Compound	Symmetry	System	Functional	Remark	Result
CdPbHg4Se2Te4	C2	-	GGA-PBEsol	-	hole effective mass (harmonic mean over directions) 0.504 m_e
Ni8Sb2P	C2/m	-	GGA-PBEsol	doubtful: it relaxed to a cell whose proportions differ from the given one's by over 8%; without LO-TO splitting	highest phonon wavenumber at q = 0 (without LO–TO splitting) 482 cm^-1
monoclinic Ba4Zn2PNAs2	Pm	under biaxial strain of -1.5% in the (001) plane, other dimensions fixed	r²SCAN	doubtful	hole effective mass (harmonic mean over directions) 0.328 m_e
orthorhombic CdHg3S3Se	Amm2	-	r²SCAN	doubtful	formation enthalpy -0.34 eV atom⁻¹
trigonal Ga3AlSe2S2	P3m1	-	SevenNet-l3i5+D3(BJ) (machine-learned potential)	-	shear modulus (VRH average) 15.06 GPa; VRH-averaged elastic modulus E 39.16 GPa; elastic stiffness coefficient c11 93.30 GPa; elastic stiffness coefficient c12 39.11 GPa; elastic stiffness coefficient c13 12.52 GPa; elastic stiffness coefficient c33 31.68 GPa
ScCu3P2	P-3m1	on the lattice of YCu3P2	PET-OMat-S (machine-learned potential)	-	elastic stiffness coefficient c11 161.4 GPa; elastic stiffness coefficient c12 90.53 GPa; elastic stiffness coefficient c13 46.88 GPa; elastic stiffness coefficient c33 87.64 GPa; elastic stiffness coefficient c44 15.94 GPa
trigonal Ti3TaCd2C2	P3m1	-	r²SCAN	-	formation enthalpy -0.61 eV atom⁻¹
cubic Rb3FeH6	Fm-3m	-	GGA-PBEsol	-	shear modulus (VRH average) 12.66 GPa; VRH-averaged elastic modulus E 32.45 GPa; elastic stiffness coefficient c11 51.20 GPa; elastic stiffness coefficient c12 11.65 GPa; elastic stiffness coefficient c44 9.31 GPa; largest local spin magnetic moment μ_spin 0.930 Bohr magnetons